rhombohedral ScMoO2 (11-20) in R-3m (slab thickness = 6.0 Å) was studied in HSE06 hybrid DFT, where its ionization energy equals 1.87 eV. hexagonal Sr3CoC3N3 (0001) in P6_3/m (slab thickness = 5.3 Å) was studied in r2SCAN meta-GGA, where its ionization energy equals 2.27 eV. monoclinic CaBi2O4 (001) in C2/m (slab thickness = 6.1 Å) was studied in r2SCAN meta-GGA, where its ionization energy equals 5.72 eV. orthorhombic CsCuS (100) in Cmcm (slab thickness = 7.9 Å) was studied in optPBE-vdW, where its ionization energy equals 3.01 eV. alpha-cristobalite GeO2 (100) in P4_12_12 (slab thickness = 10.0 Å) was studied in TM, where its ionization energy equals 8.18 eV. The (11-20) surface of Ba2TlPCl2 in P-6m2 (6.7 Å film) was studied in r2SCAN meta-GGA, where its ionization energy equals 2.70 eV. Within r2SCAN+D3(BJ), the (110) surface of Sc2InAlN4 in P4mm (6.7 Å film) is found to have an ionization energy of 3.88 eV. A neutral missing sulfur atom (Va_S) (next to 1 Mo and 2 Nb) in a sheet of VMoNbS6 (supercell of 27 atoms) was studied in r2SCAN+rVV10 (remark: doubtful), where its ionization energy equals 6.11 eV. Within DFT (PBEsol), a chromium substitutional on manganese (CrMn) in a sheet of CaMnCl4 (1/6 substitution) is found to have an ionization energy of 5.23 eV. Within r2SCAN+D3(BJ), a 2D form of monoclinic RhGaSe3 in P2_1/m (layer number N = 1) is found to have an ionization energy of 5.78 eV. A 2D form of monoclinic HfSeTe in P2_1/m (layer number N = 1) was studied in HSE06+D3(BJ) (remark: doubtful: this k-mesh is coarse for a metal), where its ionization energy equals 5.23 eV. Within HISS, monoclinic Ga4AlN3P2 (100) in C2 (slab thickness = 15.4 Å) is found to have an ionization energy of 6.09 eV. The (010) surface of Pb6S2SeTe3 in C2/m (13.2 Å film) was studied in HSE06 hybrid DFT, where its ionization energy equals 4.99 eV. Within HISS, orthorhombic MgZn2S2Te (100) in Imm2 (slab thickness = 10.0 Å) is found to have an ionization energy of 5.97 eV. Within mBEEF, the (010) surface of InSbTe4 in C2/m (6.5 Å film) is found to have an ionization energy of 5.19 eV. Within r2SCAN meta-GGA, monoclinic Sb6S2Te7 (100) in C2/m (slab thickness = 8.3 Å) is found to have an ionization energy of 4.93 eV. Within r2SCAN+D3(BJ)-ATM, orthorhombic BeZn2S3 (010) in Imm2 (slab thickness = 21.9 Å) is found to have an ionization energy of 6.25 eV. Within r2SCAN meta-GGA, tetragonal Ge (001) in P4_2/mnm (H-capped slab of thickness 10.0 Å) is found to have an ionization energy of 5.18 eV. The (010) surface of Cs2BeO2 in C2/m (5.9 Å film) was studied in SG4, where its ionization energy equals 2.65 eV. tetragonal Rb2NiCl5 (100) in I4mm (slab thickness = 17.6 Å) was studied in r2SCAN meta-GGA, where its ionization energy equals 6.83 eV. Within vdW-DF2, a (110) slab of PbO2 (thickness t ≈ 9 Å) is found to have an ionization energy of 7.32 eV. Within DFT (PBEsol), the (11-20) surface of MgCd3S3Se in P3m1 (4.1 Å film) is found to have an ionization energy of 6.19 eV. The (11-20) surface of LaCuS2 in P3m1 (8.1 Å film) was studied in HSE06 hybrid DFT, where its ionization energy equals 4.75 eV. Within r2SCAN meta-GGA, a (11-20) slab of NaAcTe2 (slab thickness ca. 9 Å, Miller indices {110} referred to the underlying cubic lattice) is found to have an ionization energy of 4.63 eV.